Computed values

Q: What does MACE-MPA-0+D3(BJ) (machine-learned potential) give for Ge<sub>5</sub>N<sub>8</sub>Si (I-4) (+1.5% biaxial strain in the (001) plane)?
A: The V/N is 11.4 Å3/atom.

Q: What does MACE-MPA-0 (machine-learned potential) give for CGeSi<sub>4</sub> (P3m1)?
A: The V/N is 17.4 Å3/atom.

Task: estimate the LDA+U result for LuNbC2 (R-3m).
Answer: V/N 11.9 Å3/atom

Q: What does SevenNet-l3i5 (machine-learned potential) give for Cl<sub>6</sub>PbPt (R-3m) (remark: doubtful: it relaxed to a cell whose proportions differ from the given one's by over 8%)?
A: The V/N is 31.8 Å3/atom.